Within DFT-r2SCAN, the IrRh3Sb4Sr2 (001) surface [P-4m2, #115] (outermost layer a half layer of Sr, subsurface Rh and, on the other side, outermost layer a half layer of Sr, subsurface Sb) is found to have an average surface formation energy of 1.04 J/m2 and a mean surface stress (f_xx + f_yy)/2 (tension positive) of 0.2 N/m. The (110) surface of Pr5Ni6In11 [Cmmm] (ending in In over Pr and Ni and, on the other side, ending in Pr over Ni) was studied in DFT-r2SCAN, where its average surface formation energy equals 1.20 J/m2 and its mean surface stress (f_xx + f_yy)/2 (tension positive) equals 1.6 N/m. the AlB2-type yttrium diboride (10-10) surface (outermost layer Y, subsurface B and, on the other side, outermost layer B, subsurface B) was studied in DFT-r2SCAN, where its average surface formation energy equals 2.50 J/m2 and its mean surface stress (f_xx + f_yy)/2 (tension positive) equals 1.6 N/m. Within DFT-r2SCAN, the (100) surface of Ca4Ti4O11 [P1] (ending in 2 O over O and, on the other side, ending in O over O and O) is found to have an average surface formation energy of 1.13 J/m2 and a mean surface stress (f_xx + f_yy)/2 (tension positive) of 1.2 N/m. A (110)-oriented surface of MgB7 (magnesium heptaboride) [Imma, #74] (outermost layer a half layer of B, subsurface B, 3 B, B, Mg, B, 3 B, B, 2 B, Mg, 2 B, B, 3 B, B, Mg, B, 3 B, B, 2 B and Mg and, on the other side, outermost layer a half layer of B, subsurface Mg, 2 B, B, 3 B, B, Mg, B, 3 B, B, 2 B, Mg, 2 B and B) was studied in DFT-r2SCAN, where its average surface formation energy equals 2.85 J/m2 and its mean surface stress (f_xx + f_yy)/2 (tension positive) equals 0.5 N/m. the hexagonal vanadium disilicide (10-11) surface (outermost layer Si, subsurface VSi and, on the other side, outermost layer 2 Si, subsurface Si) was studied in DFT-r2SCAN, where its average surface formation energy equals 2.30 J/m2 and its mean surface stress (f_xx + f_yy)/2 (tension positive) equals 1.9 N/m. the filled skutterudite Co4Sb12Sn (211) surface (outermost layer Co2SnSb2, subsurface 2 Sb and, on the other side, outermost layer 2 Sb, subsurface Sb) was studied in DFT-r2SCAN, where its average surface formation energy equals 0.85 J/m2 and its mean surface stress (f_xx + f_yy)/2 (tension positive) equals 0.7 N/m. Within DFT-r2SCAN, the BiNi2Y5 (110) surface [I4/mcm, #140] (outermost layer Y2Bi2, subsurface 2 Y and, on the other side, outermost layer 2 Y, subsurface Ni) is found to have an average surface formation energy of 1.08 J/m2 and a mean surface stress (f_xx + f_yy)/2 (tension positive) of 1.7 N/m. Within DFT-r2SCAN, the (10-10) surface of SmAgSi [P-62m] (ending in half a plane of Ag over Si and, on the other side, ending in half a plane of Ag over SmAgSi) is found to have an average surface formation energy of 1.43 J/m2 and a mean surface stress (f_xx + f_yy)/2 (tension positive) of 0.6 N/m. The (10-12) surface of YCuZnAs2 [P3m1] (ending in As over Zn and, on the other side, ending in As over YCu) was studied in DFT-r2SCAN, where its average surface formation energy equals 0.67 J/m2 and its mean surface stress (f_xx + f_yy)/2 (tension positive) equals 0.1 N/m. Within DFT-r2SCAN, the hexagonal barium monoaluminate (10-10) surface [P63, #173] (outermost layer Ba4O4, subsurface O and, on the other side, outermost layer O, subsurface 2 Al) is found to have an average surface formation energy of 1.32 J/m2, an energy of occupied surface states above the valence band maximum of 0.75 eV and a mean surface stress (f_xx + f_yy)/2 (tension positive) of 0.2 N/m. Within DFT-r2SCAN, the AgAl2Zn (0001) surface [R-3m, #166] (outermost layer Zn, subsurface Al and, on the other side, outermost layer Al, subsurface Ag) is found to have an average surface formation energy of 1.10 J/m2 and a mean surface stress (f_xx + f_yy)/2 (tension positive) of 4.6 N/m. The (010) surface of Sr6Pt(CN2)2N3 [P21212] (ending in N over C, N and Sr) was studied in DFT-r2SCAN, where its average surface formation energy equals 0.65 J/m2 and its mean surface stress (f_xx + f_yy)/2 (tension positive) equals 0.3 N/m. Within DFT-r2SCAN, the PtSc2Zn (100) surface [Fm-3m, #225] (outermost layer 2 Sc, subsurface PtZn and, on the other side, outermost layer PtZn, subsurface 2 Sc) is found to have an average surface formation energy of 1.70 J/m2 and a mean surface stress (f_xx + f_yy)/2 (tension positive) of 1.2 N/m. Within DFT-r2SCAN, the (110) surface of ZnBe3O4 [I-42m] (ending in O over 2 Be and, on the other side, ending in ZnBeO2 over O) is found to have an average surface formation energy of 1.35 J/m2, an energy of occupied surface states above the valence band maximum of 0.17 eV, an energy separation of unfilled surface states below the conduction-band bottom of 1.05 eV and a mean surface stress (f_xx + f_yy)/2 (tension positive) of 0.1 N/m. Within DFT-r2SCAN, the CrMnTa (011) surface [Imma, #74] (outermost layer Ta, subsurface Mn and, on the other side, outermost layer Cr2Mn, subsurface Ta) is found to have an average surface formation energy of 2.52 J/m2 and a mean surface stress (f_xx + f_yy)/2 (tension positive) of 1.4 N/m.